DFT results

When ordered Sn0.2Ge0.8 in R3m is calculated with PET-OMat-S (machine-learned potential), the bulk elastic modulus is 50 GPa.
We ran SevenNet-l3i5 (machine-learned potential) on MgLa2YN in P4/mmm and found that its bulk elastic modulus is 51 GPa.
We ran PET-OMAD-S (machine-learned potential) on t-zirconia and found that its bulk elastic modulus is 183 GPa. In experiments on ZrO2 (ZrO2 type, 7-coordinated, P21/c), the bulk modulus is 210 GPa.
When Hg2Cd4S3Se3 in P3m1 is calculated with Stillinger-Weber (force field), the bulk elastic modulus is 59 GPa.
When InGaS2Te in Cc is calculated with HSE06, the bulk elastic modulus is 23 GPa.
When MgSc2InN in P4/mmm is calculated with PBEsol, the bulk elastic modulus is 103 GPa.
We ran MACE-MPA-0 (machine-learned potential) on CaLa2SnO6 in R3 and found that its bulk elastic modulus is 98 GPa.
We ran r2SCAN on GdTi2Mn3 in P4/mmm (remark: not the ground state; doubtful) and found that its bulk elastic modulus is 64 GPa.
We ran PET-MAD-S 1.6 (machine-learned potential) on Rb2ZrI6 in Fm-3m and found that its bulk elastic modulus is 11 GPa.
When CaPtCuSi2 in I-4m2 is calculated with PET-OMat-S (machine-learned potential), the bulk elastic modulus is 104 GPa.
We ran rVV10 on WZr2S3Se3 in P3m1 and found that its bulk elastic modulus is 40 GPa.
When ordered Mg0.5Zn0.5SiSb2 in I-4 is calculated with PET-OMAD-S (machine-learned potential), the bulk elastic modulus is 50 GPa.
When NaCa2BiO in P4/mmm is calculated with PET-OMAD-S+D3(BJ) (machine-learned potential), the bulk elastic modulus is 58 GPa.
We ran PET-OMat-S (machine-learned potential) on CsLiI2 in Immm and found that its bulk elastic modulus is 10 GPa.
We ran PBE0-1/3 on Co4AsP3SeS3 in R3 and found that its bulk elastic modulus is 147 GPa.
We ran PBEsol on ordered Cu2ZnSnSe3.5S0.5 in P1 and found that its bulk elastic modulus is 67 GPa.
We ran PET-OMat-S (machine-learned potential) on TaV2N3 in R32 and found that its bulk elastic modulus is 339 GPa.
We ran PET-OMAD-S (machine-learned potential) on AgCu2AsTe4 in I-42m and found that its bulk elastic modulus is 53 GPa.
When TaRh in P4/nmm is calculated with PET-OMat-S (machine-learned potential), the bulk elastic modulus is 206 GPa.
We ran PBEsol on Ti5MoCN5 in P3m1 and found that its bulk elastic modulus is 305 GPa.
When Sn2Si3Ge5 in R3m is calculated with PET-OMAD-S (machine-learned potential), the bulk elastic modulus is 62 GPa.
When BeZn4SeTe4 in Imm2 is calculated with MACE-MPA-0 (machine-learned potential), the bulk elastic modulus is 49 GPa.
We ran MACE-MPA-0 (machine-learned potential) on LuSc3Ti2Co6 in Cm and found that its bulk elastic modulus is 117 GPa.
When Pt5ZnAl2 in Cmmm is calculated with SevenNet-l3i5 (machine-learned potential), the bulk elastic modulus is 205 GPa.